First-principles data

Q: What does RPBE//rev-vdW-DF2 give for the reaction Ta((CH3)3CNH)(NH2)* → Ta((CH3)3CNH2)(NH)* on N-terminated ε-TaN(10-11) (remark: this method puts whole depositions too far uphill)?
A: The reaction energy (each species adsorbed separately) is 0.21 eV.

Q: What does LDA give for wurtzite AlN with Zn on 16.7% of the cation sites and Zr on 16.7% of the cation sites (stress-free, one quasi-random Al32Zn8Zr8N48 cell, uniform polarization reversal through the layered hexagonal structure) (remark: not checked against measurements)?
A: The switching barrier is 134.3 meV per formula unit, the energy of the reversed state relative to the start, with the dopants left in place is -8.4 meV per formula unit and the spontaneous polarization (half the charge switched along c) is 119.3 μC/cm².

Task: estimate the r2SCAN on PBEsol geometries result for boron atoms randomly occupying silicon lattice sites in molybdenum disilicide (MoSi2) (#139) (defect-to-lattice-site ratio 5.8:100, corresponding to 9% of the silicon positions).
Answer: density of states at the Fermi level 0.26 states/(eV atom)

Task: estimate the optB88-vdW//rev-vdW-DF2 result for the reaction Rh(Cp)* → Rh* + (Cp)* on Al/Rh-terminated RhAl(110) (remark: this method puts whole depositions too far uphill).
Answer: reaction energy (each species adsorbed separately) 0.86 eV

Task: estimate the r2SCAN result for an O atom (neighbours Ga at 1.79 Å (which has 4 O), In at 2.09 Å (5 O), In at 2.21 Å (4 O); 2.82 Å from the defect) at an O vacancy (charge 0; the missing O was bonded to 1 In, 1 Ga and 1 Zn; nearest metals In at 1.5 Å, Zn at 1.7 Å, Ga at 2.7 Å, Zn at 2.9 Å and Zn at 3.5 Å) in reduced-density amorphous InGaZnO4 (ρ = 4.75 g cm⁻³) (remark: not checked against measurements; a learned potential made the glass; includes a lasting rearrangement of the glass; with the core hole its sign may differ).
Answer: initial-state O 1s binding-energy shift (relative to its element's mean in the defect-free film) -0.62 eV and initial-state O 1s binding-energy shift (relative to the same atom without the defect) -0.62 eV

Q: What does r2SCAN-D4/SMD//B3LYP-D4 give for the aqueous cleavage of the Ga-O bond of GaF2(H2O)-OGa(OH)2(H2O) (a cluster model of Ga2O3) by water (3 further explicit waters, in pure water, hydrolysis) (remark: this method missed its lab check; the change with temperature is unreliable; the metal has fewer neighbors than in many solids, so may react far more easily than its film; the metal may hold too few waters; ωB97M-V's barriers on metals are below measured ones; forms with a further bridge, which can be much lower, were left out)?
A: The log10 of the Eyring rate per bond in s⁻¹ (80 °C, in pure water) is 7.5 and the log10 of the Eyring rate per bond in s⁻¹ (160 °C, in pure water) is 8.5.

Task: estimate the dielectric-dependent range-separated hybrid r2SCAN result for Pt interstitial inside the layer of free-standing monolayer 2H-MoS2.
Answer: highest stable charge 2 e and lowest stable charge -1 e

Task: estimate the HSE06 result for a Ge atom (bonded to 4 Si at 2.35 to 2.37 Å; 2.8 Å into the Si0.75Ge0.25 from the interface) in a stack of SiO2 on Si0.75Ge0.25(110) strained to Si (remark: one small model of the interface).
Answer: intrinsic-atomic-orbital (IAO) charge of Ge (ground state) -0.10 e

Task: estimate the r2SCAN+rVV10 result for a C atom (in C7H9Ru; bonded to 3 H and C) of the adsorbed product of the step O-H* + Ru(EtCp)2 → O-Ru(EtCp)* + EtCpH on hydroxylated (-111) surface of monoclinic HfO2 with 2.3 terminal and 2.3 bridging OH groups per nm² (adsorption density 0.76 nm⁻²) (remark: the product may have lower forms).
Answer: bond length C-H 1.09 Å, bond length C-C 1.52 Å and height above the adsorbate-free surface's top heavy atom 2.2 Å

Task: estimate the PBEsol ΔSCF on r2SCAN+rVV10 geometries result for a Cl atom (bonded to Al of the surface) of reacted Si2Cl6 (split into Cl5Si2 (on Al and O) and Cl (on Al)) on pristine α-Al2O3(0001) (adsorption density 0.73 nm⁻²) (remark: its lab check passed, but had no case like this; other products may be lower).
Answer: core-level Cl 2p3/2 binding energy (from the vacuum level of the adsorbate-free surface, calibrated to one measured line) 203.68 eV

Q: What does r2SCAN+rVV10//rev-vdW-DF2 give for the dissociation of adsorbed SiBrCl into adsorbed SiCl and Br on Si/Ti-terminated C54 TiSi2(131) (a < b < c setting) (remark: not checked against measurements)?
A: The reaction energy (each species adsorbed separately) is -0.16 eV.

Q: What does DD-r2SCAN give for a nitrogen-for-oxygen substitution in β-gallium(III) oxide (4-coordinate O site, mean O–Ga bond length 2.01 Å, spin-only moments 1 μB (charge 0) and 0 μB (charge -1), charge 0 in a higher-lying local minimum) (remark: the host also self-traps holes; such values missed their lab check)?
A: The vertical emission energy if radiative (hole capture at charge -1) is 1.16 eV and the vertical photoionization energy (hole release from charge 0) is 4.25 eV.

Q: What does rev-vdW-DF2 on r2SCAN+rVV10 geometries give for the reaction Si-C + H2S → Si-SH + H-C of one molecule with one Si-C bond in a-SiCN:H (39 at.% H, Si36N22C28H54) (one representative site, d(Si–C) = 1.84 Å, attacked Si bound to 2 N + 2 C, leaving C to 2 H + 2 Si, ∠Si–C–X = 106°, 113°, 114°) (remark: barely checked against measurements; the glass is a bond-switching model; probably about 0.2 eV too low, to judge by coupled cluster on molecules)?
A: The transition-state energy (relative to the free gas and the empty glass) is 1.95 eV and the activation barrier (from the molecule's lowest state beside the bond) is 1.23 eV.

Q: What does ωB97X-D3(BJ) give for gaseous SbH2(NH2) (name: amidodihydridoantimony)?
A: The Hirshfeld charge on the Sb atom is 0.27 e, the least positive Hirshfeld charge on one lone H on the central Sb is -0.07 e, the most positive Hirshfeld charge on one lone H on the central Sb is -0.06 e and the Hirshfeld charge on the amido ligand is -0.14 e.

Q: What does r2SCAN give for a substitutional nitrogen dopant in germanium-I (net charge -1 e) (remark: sensitive to a small gap between the defect's levels)?
A: The stretching force constant between N and Ge (the 4 nearest Ge) is 1.9 eV/Å².

Q: What does r2SCAN-D4//ωB97X-D3(BJ) give for gaseous FeCpH(CO) (name: carbonyl(cyclopentadienyl)hydridoiron) (remark: the singlet is spin-contaminated, so the true gap may differ much)?
A: The electronic energy of the singlet relative to the triplet is 0.22 eV.

Task: estimate the rev-vdW-DF2 result for the SiH4 adsorbate on a NiSi(111) slab with Ni/Si termination and 1.3 preadsorbed C5H5 per nm² (in-plane cell area 1.54 nm²) (remark: this method missed its lab check on clean surfaces; an adsorbed state may be short-lived).
Answer: adsorption energy (negative if bound) -0.26 eV

Q: What does PBE0-D3(BJ)//ωB97X-D3(BJ) give for the gas-phase electron-impact dissociative ionization GeH2I + e⁻ → GeH2⁺ (weakly bound complex) + I + 2e⁻ (remark: not checked against measurements)?
A: The thermochemical threshold energy at 0 K is 10.81 eV.

Task: estimate the ωB97M-V//ωB97X-D3(BJ) result for gaseous AlMe(OtBu) (name: (tert-butoxo)(methyl)aluminium).
Answer: Al 3s share of the extra electron's orbital in the relaxed anion 37 %, Al 3p share of the extra electron's orbital in the relaxed anion 29 %, C 2p share of the extra electron's orbital in the relaxed anion 11 %, O 2p share of the extra electron's orbital in the relaxed anion 6 %, share of the extra electron's orbital in the relaxed anion that lies outside the free atoms' occupied shells 9 % and root-mean-square radius of the extra electron's orbital in the relaxed anion 2.2 Å

Q: What does r2SCAN with HSE06 band edges give for a substitutional copper dopant in diamond cubic silicon (under the most favourable growth conditions for the dopant, Δμ_Cu = -0.1 eV and Δμ_Si = 0 eV relative to the elemental phases) (remark: the defect may not keep this charge in a larger cell; an unsure finite-size correction; not checked against measurements)?
A: The formation energy with Fermi level at valence band top (charge -3) is 5.90 eV.

Task: estimate the r2SCAN result for a Zn atom (bonded to 5 O; to 4 O without the defect; 3.58 Å from the defect) at an O vacancy holding two H (charge +2; as one H on metal and a hydroxyl; the missing O was bonded to 1 Ga and 3 Zn; nearest metals Ga at 1.7 Å, Zn at 2.1 Å, Zn at 2.2 Å, Zn at 2.7 Å and Ga at 3.0 Å) in amorphous In-Ga-Zn oxide (In:Ga:Zn = 1:3:2) (remark: such values missed their lab check; a learned potential made the glass; includes a lasting rearrangement of the glass).
Answer: quadrupole coupling C_Q of ⁶⁷Zn 23.5 MHz and field-gradient asymmetry η 0.78

Task: estimate the RPBE//rev-vdW-DF2 result for CH3(ads) on PtSi(011) (b < a < c setting) with outermost Si layer (remark: the same calculation in rev-vdW-DF2 missed its lab check on binding energies).
Answer: harmonic free energy of adsorption at 10 Pa (200 °C) -1.41 eV, harmonic free energy of adsorption at 10 Pa (300 °C) -1.17 eV and harmonic free energy of adsorption at 10 Pa (400 °C) -0.94 eV

Task: estimate the DLPNO-CCSD(T)/CBS//B3LYP-D4 plus ωB97M-V/SMD solvation result for the rupture of the Si–N linkage upon HF2⁻ attack on Si(OH)3–NHSiH3 (a molecular model of silicon nitride) in aqueous media (associative attack at 1 molar etchant, with 3 more water molecules included explicitly) (remark: this method missed its lab check; the change with temperature is unreliable; ωB97M-V's Si-N barriers are far below those from measured etch rates).
Answer: log10 of the Eyring rate per bond in s⁻¹ (80 °C, 1 mol/L of etchant) 1.5

Task: estimate the ωB97M-V//ωB97X-D3(BJ) result for the gas-phase dissociation ZnMe(NSi2H6)⁺ → Zn(NSi2H6) + CH3⁺ (remark: not checked against measurements).
Answer: dissociation energy at 0 K 4.30 eV